First-principles data

Formula	Space group	Case	Functional	Remark	max. stable charge state q [e]	Lowest stable charge state [e]
luzonite-type Ga0.75Al0.25As	-	substitutional germanium impurity at the gallium site, alloy with ordered site occupancies	DFT-HSE06	this method missed its lab check	1	0.00
ordered Mg0.125Zn0.875Se	No. 216	substitutional carbon impurity at the magnesium site, alloy with ordered site occupancies	DD-RSH-CAM	a further charge may be stable	2	0.00
ordered Ga0.75Al0.25P	No. 215	substitutional silicon impurity at the phosphorus site, alloy with ordered site occupancies	DFT-HSE06	not checked against measurements	0.00	-1
BiSbTe3	No. 10	substitutional ruthenium impurity at the bismuth site, alloy with ordered site occupancies	r2SCAN+rVV10 with HSE06 band edges	this method missed its lab check	0.00	-1